First-principles data

r²SCAN run on BaIr₂Al₉ intermetallic [No. 191] finished: states at the Fermi level per eV per atom of its element (Ba 5d) = 0.17, states at the Fermi level per eV per atom of its element (Ir 5d) = 0.091, states at the Fermi level per eV per atom of its element (Al 3p) = 0.10
r2SCAN+rVV10 run on C₆H₉N₅Pd [No. 2] finished: energy of formation = -0.08 eV per atom
r2SCAN+rVV10 run on yttrium bismuth sulfide (Y₅Bi₃S) [No. 193] finished: energy of formation = -1.30 eV per atom
r²SCAN run on TiRh4Zn2Sn [P4/mmm] finished: bulk modulus = 202 GPa
r²SCAN run on terbium copper antimonide (Tb₃Cu₃Sb₄) [No. 220] finished: electrons per atom (filled shells, Tb 5d) = 2.3, band centre from the valence band top (filled shells, Tb 5d) = -2.79 eV, electrons per atom (filled shells, Cu 3d) = 9.7, band centre from the valence band top (filled shells, Cu 3d) = -3.56 eV, electrons per atom (filled shells, Sb 5s) = 1.6, band centre from the valence band top (filled shells, Sb 5s) = -9.54 eV
r2SCAN+U run on Cs2Ni(SO4)2·6H2O [P21/c] finished: elastic constant (C44) = 8.9 GPa, elastic constant (C55) = 14.6 GPa, elastic constant (C66) = 5.5 GPa, elastic constant (C15) = -6.3 GPa, elastic constant (C25) = 0.8 GPa, elastic constant (C35) = -3.5 GPa
r²SCAN run on calcium gallium germanide (Ca₅Ga₂Ge₅) [No. 12] finished: electrons per atom (filled shells, Ga 4s) = 1.2, band centre from the Fermi level (filled shells, Ga 4s) = -7.19 eV, electrons per atom (filled shells, Ga 4p) = 2.5, band centre from the Fermi level (filled shells, Ga 4p) = -3.42 eV, electrons per atom (filled shells, Ge 4s) = 1.6, band centre from the Fermi level (filled shells, Ge 4s) = -8.12 eV
r²SCAN run on Zr₄AuZn₅ intermetallic [No. 12] finished: unscreened plasma energy of free electrons = 3.08 eV, least unscreened plasma energy over polarisations = 2.35 eV, lowest plasmon = 14.76 eV, plasmonic quality −ε1/ε2 at 633 nm = 0.08, sunlight absorbed by an opaque piece = 44 %, daylight through a 10 nm film = 31 %